Simulation summary

The reaction Se-Se + HCl → Se-Cl + H-Se of one molecule with one Se-Se bond in a-As2Se3 (at one 2.33 Å bond picked as typical, with the attacked Se bonded to 1 Se and 1 As, and the leaving Se to 1 Se and 1 As at an angle of 108° to the bond, at the transition state) was studied in r2SCAN+rVV10 (remark: a learned potential made the glass; the highest of 2 saddles; a higher saddle may lie on the way), where its partial charge of the attacked selenium from Bader analysis equals -0.13 e, its QTAIM charge of the leaving Se atom equals 0.18 e, its Bader charge on the Cl atom of the molecule equals -0.67 e and its Bader effective charge of the H atom that undergoes transfer equals 0.03 e.